DFT-PBE predicts that Cs2LaInF6 (space group Fm-3m) has a mass per unit volume of 4.20 g/cc, a ΔE vs. competing phases of 73 meV atom⁻¹ and an atomization energy per atom of 4.53 eV per atom.
r2SCAN+rVV10 gives CsMgSb (space group P4/nmm) a mass per unit volume of 4.33 g/cc and an atomization energy per atom of 2.55 eV per atom.
DFT-r2SCAN predicts that Pt3Ga (space group P63/mmc) has a mass per unit volume of 18.13 g/cc, a ΔE vs. competing phases of 105 meV atom⁻¹, an atomization energy per atom of 5.34 eV per atom and a DOS at the Fermi level of 0.82 per eV per atom.
DFT-r2SCAN predicts that NiBeSi (space group F-43m) has a mass per unit volume of 4.50 g/cc, an atomization energy per atom of 4.62 eV per atom and a DOS at the Fermi level of 0.38 per eV per atom.
DFT-PBE predicts that RbPrSe2 (space group R-3m) has a mass per unit volume of 4.71 g/cc and a ΔE vs. competing phases of -145 meV atom⁻¹.
DFT-r2SCAN predicts that BaRh5Ge3 (space group Cmcm) has a mass per unit volume of 8.99 g/cc, an atomization energy per atom of 5.11 eV per atom and a DOS at the Fermi level of 0.87 per eV per atom.
r2SCAN+U predicts that orthorhombic Cs2MoO4 has a mass per unit volume of 4.35 g/cc and a ΔE vs. competing phases of -161 meV atom⁻¹. Measurements on it find a density of 4.36 g/cm³ (orthorhombic, ceramic, 298 K, theoretical density from X-ray lattice parameters, powder XRD).
r2SCAN+rVV10 predicts that BiAsO4 (space group I41/amd) has a mass per unit volume of 6.83 g/cc, a ΔE vs. competing phases of 35 meV atom⁻¹ and an atomization energy per atom of 4.30 eV per atom. As measured, BiAsO4 (phase not stated) has a density of 7.14 g/cm³.
r2SCAN+U predicts that Co8O9 (space group Cm) has a mass per unit volume of 4.84 g/cc and a ΔE vs. competing phases of 135 meV atom⁻¹.
DFT-r2SCAN predicts that NaY(CO3)2 (space group P-4m2) has a mass per unit volume of 2.16 g/cc, a ΔE vs. competing phases of 25 meV atom⁻¹ and an atomization energy per atom of 6.00 eV per atom.
DFT-r2SCAN gives LiSrTaO4 (space group P4/nmm) a mass per unit volume of 6.34 g/cc, a ΔE vs. competing phases of 38 meV atom⁻¹ and an atomization energy per atom of 6.29 eV per atom.
DFT-r2SCAN predicts that NiMnN2 (space group R-3m) has a mass per unit volume of 6.76 g/cc, an atomization energy per atom of 4.53 eV per atom and a DOS at the Fermi level of 0.023 per eV per atom.
r2SCAN+U+rVV10 gives Sr4ZnCrO4(CO3)2 (space group C2) a mass per unit volume of 4.68 g/cc and a ΔE vs. competing phases of 83 meV atom⁻¹.
DFT-PBE gives NaZnSb (space group P4/nmm) a mass per unit volume of 4.65 g/cc, an atomization energy per atom of 1.94 eV per atom and a DOS at the Fermi level of 0.13 per eV per atom.
r2SCAN+rVV10 gives KNi2AlO6 (space group Cm) a mass per unit volume of 3.64 g/cc, a ΔE vs. competing phases of -20 meV atom⁻¹ and an atomization energy per atom of 4.94 eV per atom.
DFT-r2SCAN predicts that La3Ag3As4 (space group C2/m) has a mass per unit volume of 6.59 g/cc, a ΔE vs. competing phases of 53 meV atom⁻¹, an atomization energy per atom of 4.25 eV per atom and a DOS at the Fermi level of 0.05 per eV per atom.